Simulation summary

Formula; Space group; System; Functional; Remark; Result
Ba2Ca(BO3)2; C2/m; -; hybrid DFT (HSE06); -; formation energy from the elements -2.95 eV/atom
K2UTeO7; P2_1/c; -; r2SCAN+rVV10; -; "modulus of rigidity (G) 29 GPa; E-modulus 73 GPa"
Sc11Ge10; I4/mmm; (1 0 1) surface; DFT (r2SCAN); on the ScGe side of (101), nearest to Sc; energy of dissociatively adsorbed CH4 with adjacent fragments, using the r²SCAN functional -0.88 eV
ordered Sc2Te2.5S0.5; C2/m; V_S^{0}; r2SCAN+rVV10; -; change in net spin moment caused by a single vacancy 1.03 μB
RaNbO2N; P4/mmm; (2 0 1) surface; r2SCAN+rVV10; perhaps lowered by a distortion; surface energy per unit area 1.16 J/m²
ScHf; P-6m2; (11-20) surface; DFT (r2SCAN); -; surface energy per unit area 1.63 J/m²
KFeH4P4O14; P-1; -; r2SCAN+rVV10; -; "calculated density 2.76 g cm⁻³; E_compound − E_competing phases -14 meV per atom; cohesion energy 4.93 eV/atom"
In4SnSe8; R3m; -; r2SCAN+rVV10; -; incompressibility 48 GPa